Simulation summary

* one additional He atom incorporated in an amorphous Ta₃₆Si₁₄N₅₀ matrix, in one cell, at the highest saddle of the easiest endless path, with nearby atoms Ta 1.88, N 1.96, N 1.97, N 1.99, N 2.16, Ta 2.29, Ta 2.41 Å away, without zero-point energy: RPBE on rescaled r2SCAN geometries (remark: not checked against measurements; a cell of the glass isn't fully settled; the settled glass's own saddles weren't calculated, which makes the barrier unsure; for H in metallic glasses such barriers are mostly above the measured ones; a learned potential made the glass) activation energy of permeation (per atom, from He gas) 3.64 eV, activation energy of diffusion 2.88 eV
* amorphous InGaZnO₄ surface model (OH coverage = 6.9 nm⁻²), band of the rock of CH3 bonded to C (mixed with the twist of CH2 bonded to C and Zn; the higher in wavenumber of 2 such; one mode per cell) at the reacting site after the step O-H* + ZnEt2 → O-ZnEt* + C2H6, A_cell = 1.2 nm²: DFT-PBEsol (remark: not checked against measurements; one small patch, and a learned potential made the glass; the product may have lower forms) infrared intensity (per cell, field normal to the surface) 0.0 km/mol
* (10-14) MgCl₂, reaction Mg* + 2 Cl* + 2 Hdmae(g) → Mg vacancy + Mg(dmae)2(g) + 2 HCl(g) (dmae = 2-dimethylaminoethoxide) at a top Mg atom (originally bonded to 5 Cl), A = 1.56 nm² per surface cell: ωB97M-V//r2SCAN+rVV10 (remark: r2SCAN+rVV10 missed its lab check on which materials etch) overall reaction energy per atom removed 3.69 eV
* wurtzite AlN, native N interstitial paired with B substituting for Al, charge 0, spin 1/2, about Cs symmetry, nucleus: B with 4 N at 1.51 to 1.64 Å, part of the defect, 1.51 Å from the atom with the most spin: r2SCAN on HSE06 geometries quadrupole coupling eQVzz/h of ¹¹B -0.51 MHz, net spin on the atom (in its Voronoi cell) -0.005 electrons